DFT results

When HfMn2AsP (Pmmn) (2 + 2 superlattice) is calculated with r²SCAN, the electronic DOS in a window of about ±0.4 eV centered on the Fermi energy is 0.753 states/eV per atom. We ran PET-OMAD-S (machine-learned potential) on AuAgCuPt$_2$Ba (#28) ((2,2) superlattice) and found that its VRH shear modulus G is 40.80 GPa, its modulus of elasticity (Hill average) is 108.7 GPa, its Poisson's ratio from the Hill-averaged bulk and shear moduli is 0.333, its longitudinal sound speed in the polycrystalline material is 3.564 km/s, its aggregate shear-wave velocity V$_S$ is 1.785 km/s and its Debye temperature from elastic constants is 222.0 K.